r2SCAN+U run on rhombohedral MnW₃(PO₄)₆ in R3, No. 146 finished: hole effective mass mh* in the (001) plane = 11 m0, c-axis hole mass mh,c = 6.6 m0
r2SCAN+rVV10 run on Tl2SeBr2Cl4 in I4/mmm finished: hole effective mass mh* in the (001) plane = 2.4 m0, c-axis hole mass mh,c = 1.8 m0
r2SCAN+rVV10 run on rhombohedral ordered In₀.₅Ga₀.₅I in R-3m, No. 166 finished: hole effective mass mh* in the (001) plane = 0.23 m0, c-axis hole mass mh,c = 0.36 m0
r2SCAN+rVV10 run on tetragonal TlBaNpS₄ in I4mm, No. 107 finished: hole effective mass mh* in the (001) plane = 3.1 m0, c-axis hole mass mh,c = 19 m0
r2SCAN+U run on huntite-type NdFe₃(BO₃)₄ finished: hole effective mass mh* in the (001) plane = 2.9 m0, c-axis hole mass mh,c = 4.5 m0
r²SCAN run on tetragonal CaYON in P4/mmm, No. 123 finished: hole effective mass mh* in the (001) plane = 0.30 m0, c-axis hole mass mh,c = 3.4 m0
r2SCAN+U run on monoclinic Li₂NiCo(PO₄)₂ in P2₁/m, No. 11 finished: hole effective mass along b = 2.6 m0, hole effective mass along a = 4.5 m0
r2SCAN+rVV10 run on orthorhombic RbCuZnSe₂ in Cmme, No. 67 finished: hole effective mass along a = 0.80 m0, hole effective mass along b = 1.7 m0, c-axis hole mass mh,c = 4.8 m0